First-principles data

| Formula | Theory | Remark | Result |
|---|---|---|---|
| gas-phase reaction [Sr(OH)2]2 → 2 Sr(OH)2 | ωB97M-V//PBE0-D3(BJ) in PySCF | not checked against measurements | ΔH_298K of dissociation 251.6 kJ mol⁻¹ |
| the gas-phase reaction [InCl2(OtBu)]2 → 2 InCl2(OtBu) | PBE0-D3(BJ) | not checked against measurements | ΔH_298K of dissociation 249.4 kJ mol⁻¹; reaction entropy at 298 K and 1 bar 215 J/(mol K) |
| gas-phase reaction [Zn(NMe2)2]2 → 2 Zn(NMe2)2 | r²SCAN-D4//PBE0-D3(BJ) | not checked against measurements | ΔH_298K of dissociation 152.1 kJ mol⁻¹ |
| gas-phase reaction [Ti(iPr)4]2 → 2 Ti(iPr)4 | ωB97M-V//PBE0-D3(BJ) | not checked against measurements; the dimer is a loose pair | ΔH_298K of dissociation 24.3 kJ mol⁻¹; ΔG (298 K, 1 bar) -33 kJ mol⁻¹; ΔG (500 K, 1 bar) -74 kJ mol⁻¹; ΔG (700 K, 1 bar) -115 kJ mol⁻¹ |
| gas-phase reaction [AlCl2(OAc)]2 → 2 AlCl2(OAc) | PBE0-D3(BJ) | not checked against measurements | ΔH_298K of dissociation 149.2 kJ mol⁻¹; reaction entropy at 298 K and 1 bar 196 J/(mol K) |
| gas-phase reaction Zr2Br8 → 2 ZrBr4 | ωB97M(2)//PBE0-D3(BJ) | not checked against measurements | dissociation enthalpy (T = 298 K) 37.9 kJ mol⁻¹ |
| the gas-phase reaction [Sn(OiPr)4]2 → 2 Sn(OiPr)4 | ωB97M(2)//PBE0-D3(BJ) | not checked against measurements | ΔH_298K of dissociation 142.3 kJ mol⁻¹ |
| gas-phase reaction [GeI2]2 → 2 GeI2 | ωB97M-V//PBE0-D3(BJ) | not checked against measurements | ΔH_298K of dissociation 88.5 kJ mol⁻¹; ΔG (298 K, 1 bar) 36 kJ mol⁻¹; ΔG (500 K, 1 bar) -4 kJ mol⁻¹; ΔG (700 K, 1 bar) -43 kJ mol⁻¹ |
| gas-phase reaction [Mo(OEt)5]2 → 2 Mo(OEt)5 | PBE0-D3(BJ) | not checked against measurements; a ground state's spin is unsure | ΔH_298K of dissociation 110.5 kJ mol⁻¹; reaction entropy at 298 K and 1 bar 252 J/(mol K) |
| gas-phase reaction [Sn(OMe)4]2 → 2 Sn(OMe)4 | ωB97M-V//PBE0-D3(BJ) | not checked against measurements | ΔH_298K of dissociation 152.9 kJ mol⁻¹; ΔG (298 K, 1 bar) 87 kJ mol⁻¹; ΔG (500 K, 1 bar) 44 kJ mol⁻¹; ΔG (700 K, 1 bar) 2 kJ mol⁻¹ |
| gas-phase reaction [BCl2(SH)]2 → 2 BCl2(SH) | CCSD(T)//PBE0-D3(BJ) | not checked against measurements | ΔH_298K of dissociation -2.6 kJ mol⁻¹ |
| the gas-phase reaction [AlH2(vinyl)]2 → 2 AlH2(vinyl) | ωB97M(2)//PBE0-D3(BJ) | not checked against measurements | ΔH_298K of dissociation 129.9 kJ mol⁻¹ |
| the gas-phase reaction [InCl2(OMe)]2 → 2 InCl2(OMe) | ωB97M-V//PBE0-D3(BJ) | not checked against measurements | ΔH_298K of dissociation 239.2 kJ mol⁻¹; ΔG (298 K, 1 bar) 177 kJ mol⁻¹; ΔG (500 K, 1 bar) 133 kJ mol⁻¹; ΔG (700 K, 1 bar) 89 kJ mol⁻¹ |
| gas-phase reaction [Cu(NEtMe)]2 → 2 Cu(NEtMe) | ωB97M(2)//PBE0-D3(BJ) | not checked against measurements | ΔH_298K of dissociation 276.2 kJ mol⁻¹ |
| gas-phase reaction [PbI2]2 → 2 PbI2 | r²SCAN-D4//PBE0-D3(BJ) | not checked against measurements | ΔH_298K of dissociation 108.3 kJ mol⁻¹ |
| gas-phase reaction [Zn(CF3)2]2 → 2 Zn(CF3)2 | r²SCAN-D4//PBE0-D3(BJ) | not checked against measurements; the dimer is a loose pair | ΔH_298K of dissociation 49.4 kJ mol⁻¹ |